Calculated properties

[LAK + Landauer transport] Si at the Σ9 (114)[1-10] symmetric tilt boundary in body-centred cubic Mo, replacing Mo, 2.37 solute atoms per nm² (remark: the same calculation in r2SCAN missed its lab check on pure metals' clean boundaries; may not be converged): specific resistance added to the clean boundary's = -0.053 fΩ m², specific resistance = 0.903 fΩ m², mean electron reflection probability = 51.7 %, Landauer conductance per area = 0.5724 ×10¹⁵ S/m²